First-principles data

Compound	Symmetry	Functional	Work function [eV]	observed
cubic tantalum nitride(100) surface	-	r²SCAN+rVV10	3.0	TaN (phase not stated): work function 4.3 eV (film, approximate, gate metal)
CuPtAsS2(010) surface	Cmc21	r2SCAN	4.7	-